First-principles data

* amorphous InGaZnO₄, Ga atom (bonded to 5 O at 1.88 to 2.04 Å), defect-free quenched configuration #7: HSE06 on r2SCAN geometries (remark: such values missed their lab check; a learned potential made the glass) NQCC C_Q for Ga-71 -16.0 MHz